DFT results

With DFT-r2SCAN, we obtain for HfNi₅ (F4̄3m, no. 216) a theoretical density of 10.82 g/cc, an energy relative to competing phases of 19 meV atom⁻¹, an E_coh per atom of 5.25 eV atom⁻¹ and a N(EF) of 0.71 per eV per atom.
Calculations on TlAsS₂ (P2₁/c, no. 14) with r2SCAN+rVV10 yield a theoretical density of 5.54 g/cc, an energy relative to competing phases of -23 meV atom⁻¹ and an E_coh per atom of 3.22 eV atom⁻¹. When it is measured, the density is 5.53 g/cm³ (lorandite, specific gravity of mineral).
Calculations on MgAs₂O₆ (C2/c, no. 15) with DFT-r2SCAN yield a theoretical density of 3.90 g/cc, an energy relative to competing phases of 28 meV atom⁻¹ and an E_coh per atom of 4.46 eV atom⁻¹.
With r2SCAN+rVV10, we obtain for ThNH (R-3m) a theoretical density of 9.06 g/cc and an E_coh per atom of 5.99 eV atom⁻¹.
Calculations on Cs₂KPd₂ (R3̄, no. 148) with DFT-r2SCAN yield a theoretical density of 4.30 g/cc and an E_coh per atom of 1.95 eV atom⁻¹.
With DFT-r2SCAN, we obtain for Hf2NiGa8 (P4/mmm) a theoretical density of 9.07 g/cc, an energy relative to competing phases of 30 meV atom⁻¹, an E_coh per atom of 4.01 eV atom⁻¹ and a N(EF) of 0.28 per eV per atom.
Calculations on Ba₄PdPt₃ (P3̄m1, no. 164) with DFT-r2SCAN yield a theoretical density of 8.41 g/cc, an E_coh per atom of 4.47 eV atom⁻¹ and a N(EF) of 0.24 per eV per atom.
Calculations on CsLa₂Pa₂As₅ (R3̄m, no. 166) with DFT-PBE yield a theoretical density of 6.91 g/cc, an energy relative to competing phases of 10 meV atom⁻¹, an E_coh per atom of 4.93 eV atom⁻¹ and a N(EF) of 0.96 per eV per atom.
Calculations on Ti₂Nb₃Si₃ (P6₃/mcm, no. 193) with DFT-r2SCAN yield a theoretical density of 6.10 g/cc, an energy relative to competing phases of 88 meV atom⁻¹, an E_coh per atom of 6.05 eV atom⁻¹ and a N(EF) of 0.97 per eV per atom.
Calculations on LaPt₃B (P4mm, no. 99) with DFT-r2SCAN yield a theoretical density of 14.57 g/cc, an energy relative to competing phases of -47 meV atom⁻¹, an E_coh per atom of 6.40 eV atom⁻¹ and a N(EF) of 0.11 per eV per atom.
With DFT-r2SCAN, we obtain for PtBe (Pm3̄m, no. 221) a theoretical density of 14.96 g/cc, an energy relative to competing phases of -23 meV atom⁻¹, an E_coh per atom of 5.50 eV atom⁻¹ and a N(EF) of 0.41 per eV per atom.
Calculations on PrPaO₄ (P4/mmm, no. 123) with DFT-r2SCAN yield a theoretical density of 8.73 g/cc and an energy relative to competing phases of 34 meV atom⁻¹.
With DFT-r2SCAN, we obtain for Bi₂ZnO₆ (P3̄1m, no. 162) a theoretical density of 8.35 g/cc, an energy relative to competing phases of 163 meV atom⁻¹ and an E_coh per atom of 3.47 eV atom⁻¹.
Calculations on Al₂SiO₅ (Pnnm, no. 58) with DFT-r2SCAN yield a theoretical density of 3.15 g/cc, an energy relative to competing phases of -5 meV atom⁻¹ and an E_coh per atom of 6.46 eV atom⁻¹. Measurements on it find a density of 3.2 g/cm³ (andalusite, 293 K).
Calculations on ZnSnSb2 (I-42d) with r2SCAN+rVV10 yield a theoretical density of 5.72 g/cc, an energy relative to competing phases of -41 meV atom⁻¹ and an E_coh per atom of 2.77 eV atom⁻¹. When it is measured, the density is 5.752 g/cm³ (chalcopyrite, X-ray).
Calculations on cubic perovskite cesium magnesium trichloride (Pm3̄m, no. 221) with r2SCAN+rVV10 yield a theoretical density of 3.42 g/cc, an energy relative to competing phases of 13 meV atom⁻¹ and an E_coh per atom of 3.64 eV atom⁻¹. In experiments on CsMgCl3 (hexagonal, CsNiCl3 type, P63/mmc), the density is 3.07 g/cm³ (single crystal, directly measured density).
Calculations on ThNi₂Ge₂ (I4/mmm, no. 139) with r2SCAN+rVV10 yield a theoretical density of 9.90 g/cc, an energy relative to competing phases of 23 meV atom⁻¹, an E_coh per atom of 5.61 eV atom⁻¹ and a N(EF) of 0.49 per eV per atom.
With DFT-r2SCAN, we obtain for alpha-lithium gallium oxide (R3̄m, no. 166) a theoretical density of 5.12 g/cc, an energy relative to competing phases of 34 meV atom⁻¹ and an E_coh per atom of 4.68 eV atom⁻¹. In experiments on LiGaO2 (orthorhombic, class 2mm, Pna21), the density is 4.19 g/cm³.
With DFT-r2SCAN, we obtain for FeRu4Si5 (R-3m) a theoretical density of 8.31 g/cc, an energy relative to competing phases of 46 meV atom⁻¹, an E_coh per atom of 5.86 eV atom⁻¹ and a N(EF) of 0.12 per eV per atom.
With r2SCAN+rVV10, we obtain for CuI (Pbam) a theoretical density of 6.04 g/cc, an energy relative to competing phases of 23 meV atom⁻¹ and an E_coh per atom of 2.96 eV atom⁻¹. When CuI (F-43m) is measured, the cohesive energy is 2.66 eV per atom (heats of formation). When CuI (cubic, F-43m) is measured, the density is 5.62 g/cm³.
Calculations on Mg₅Cu₃Sb₅ (I4̄m2, no. 119) with DFT-r2SCAN yield a theoretical density of 5.39 g/cc, an energy relative to competing phases of 42 meV atom⁻¹, an E_coh per atom of 2.85 eV atom⁻¹ and a N(EF) of 0.25 per eV per atom.
Calculations on LiRuGe (Cmcm, no. 63) with DFT-r2SCAN yield a theoretical density of 6.95 g/cc, an E_coh per atom of 4.22 eV atom⁻¹ and a N(EF) of 0.319 per eV per atom.
Calculations on BaGaSnH (P3m1, no. 156) with DFT-r2SCAN yield a theoretical density of 5.59 g/cc, an energy relative to competing phases of -16 meV atom⁻¹ and an E_coh per atom of 3.24 eV atom⁻¹.
With r2SCAN+rVV10, we obtain for HgCl2 (Pnma) a theoretical density of 5.70 g/cc, an energy relative to competing phases of -100 meV atom⁻¹ and an E_coh per atom of 1.97 eV atom⁻¹. As measured, it has a density of 5.44 g/cm³ (293 to 298 K) and a cohesive energy of 125.8 kcal/mol (298 K).
With r2SCAN+rVV10, we obtain for HfPdGe (Pnma, no. 62) a theoretical density of 11.93 g/cc, an energy relative to competing phases of -129 meV atom⁻¹, an E_coh per atom of 5.95 eV atom⁻¹ and a N(EF) of 0.05 per eV per atom.
Calculations on CaNi (R-3m) with DFT-r2SCAN yield a theoretical density of 4.30 g/cc, an E_coh per atom of 3.22 eV atom⁻¹ and a N(EF) of 0.583 per eV per atom.
With r2SCAN+rVV10, we obtain for ThClF₃ (Pnma, no. 62) a theoretical density of 6.64 g/cc and an E_coh per atom of 6.08 eV atom⁻¹.
Calculations on beryllia (Pbam, no. 55) with r2SCAN+rVV10 yield a theoretical density of 3.00 g/cc and an E_coh per atom of 6.37 eV atom⁻¹. Experiment gives BeO (P63mc) a density of 3.025 g/cm³ (given as relative density) and a cohesive energy of 1175 kJ/mol (atomization energy of the solid, per formula unit).
With DFT-r2SCAN, we obtain for NiAs-type iron monoantimonide a theoretical density of 7.99 g/cc, an energy relative to competing phases of 90 meV atom⁻¹, an E_coh per atom of 3.52 eV atom⁻¹ and a N(EF) of 0.51 per eV per atom. Experimentally, it has a density of 8.05 g/cm³ (hexagonal, X-ray diffraction).
With DFT-r2SCAN, we obtain for HgIn2S4 (Pmm2) a theoretical density of 5.05 g/cc, an energy relative to competing phases of 84 meV atom⁻¹ and an E_coh per atom of 3.00 eV atom⁻¹. Experiment gives HgIn2S4 (spinel, Fd-3m) a density of 5.79 g/cm³.
With r2SCAN+rVV10, we obtain for CrSiO5 (Cmc21) a theoretical density of 2.68 g/cc, an energy relative to competing phases of 51 meV atom⁻¹ and an E_coh per atom of 5.49 eV atom⁻¹.
With DFT-r2SCAN, we obtain for MgGaAlO₄ (Imma, no. 74) a theoretical density of 4.43 g/cc, an energy relative to competing phases of 34 meV atom⁻¹ and an E_coh per atom of 5.59 eV atom⁻¹.